Simulation summary

Task: estimate the DFT (PBEsol) result for Rh2O3(II)-type gallia ((001) biaxial strain, ε = -2.4%).
Answer: maximum first-shell bond length around gallium 2.077 Å and strain component in the direction normal to (001) 1.932 %

Q: What does DFT (PBEsol) give for La2Ni2GaAs in Imm2, no. 44?
A: The maximum first-shell bond length around gallium is 2.419 Å.

Q: What does DFT (PBEsol) give for In3GaAl2Sb6 in Cm, no. 8 ((100) biaxial strain, ε = +0.8%)?
A: The maximum first-shell bond length around gallium is 2.722 Å and the strain component in the direction normal to (100) is -0.520 %.

Q: What does DFT (PBEsol) give for BaCaGa4O8 in Imm2, no. 44 ((001) biaxial strain, ε = +2%)?
A: The maximum first-shell bond length around gallium is 1.856 Å and the strain component in the direction normal to (001) is -1.590 %.

Q: What does DFT (PBEsol) give for Ti3Ni3Ga2B in Amm2, no. 38?
A: The maximum first-shell bond length around gallium is 2.983 Å.

Q: What does DFT (PBE) give for Ga6AlN7 in C2/m, no. 12 ((100) biaxial strain, ε = -0.5%)?
A: The maximum first-shell bond length around gallium is 2.173 Å and the strain component in the direction normal to (100) is 0.435 %.

Q: What does DFT (PBE) give for Ag2Co2AlGaO6 in Pmm2, no. 25 ((001) biaxial strain, ε = -1.2%) (remark: not the ground state)?
A: The maximum first-shell bond length around gallium is 1.945 Å and the strain component in the direction normal to (001) is 0.928 %.

Q: What does DFT (PBEsol) give for Al2Ga2P3As in Pm, no. 6 (at 0.5 GPa)?
A: The maximum first-shell bond length around gallium is 2.440 Å and the volume change is -0.596 %.

Task: estimate the DFT (PBE) result for ordered Ga0.4Al0.6 in C2/m, no. 12 ((001) biaxial strain, ε = -3.6%).
Answer: maximum first-shell bond length around gallium 3.063 Å and strain component in the direction normal to (001) 6.026 %

Task: estimate the DFT (PBE) result for NdGa in Cmcm (+2% biaxial strain in the (010) plane).
Answer: maximum first-shell bond length around gallium 2.654 Å and strain component in the direction normal to (010) -1.841 %

Q: What does DFT (PBE) give for InGaPSb in Pm, no. 6 ((001) biaxial strain, ε = -0.75%)?
A: The maximum first-shell bond length around gallium is 2.682 Å and the strain component in the direction normal to (001) is 0.527 %.

Q: What does DFT (PBEsol) give for ordered Ga0.5Al0.5Sb in Pm, no. 6 ([010] axis strained uniaxially by +0.8%)?
A: The maximum first-shell bond length around gallium is 2.665 Å and the average lateral strain is -0.206 %.